1. HfGeSiN₄ [Cc, no. 9]: DFT (PBEsol) static dielectric constant ε0 14.9
2. Zn₂STe [P-4m2, no. 115], neutral V_Zn, 32-atom supercell: PBE+D3 (remark: doubtful: the moment doesn't fit the electron count, so bands are partly filled on this k-mesh) net spin magnetisation per cell 0.572 Bohr magnetons, highest spin magnetic moment among all atomic sites 0.217 Bohr magnetons